First-principles data

1. initially bare Al(111), then modified (added O: 10.9 per nm²), recoil ejection of Al from the surface, kick along the outward normal to the Al atom, which has 9 Al-Al and 3 Al-O bonds to the surface and lies 0.68 Å below the highest atom, 0.83 nm² cell at 0 K, one trajectory after a recoil of 9.519 eV: r2SCAN molecular dynamics restoring force on the aluminum atom at t = 6.62 fs 1.27 eV/Å, restoring force on the aluminum atom at t = 13.46 fs 0.64 eV/Å, restoring force on the aluminum atom at t = 19.24 fs 1.50 eV/Å, restoring force on the aluminum atom at t = 26.53 fs 4.47 eV/Å, restoring force on the aluminum atom at t = 33.54 fs 2.93 eV/Å, restoring force on the aluminum atom at t = 43.32 fs 2.43 eV/Å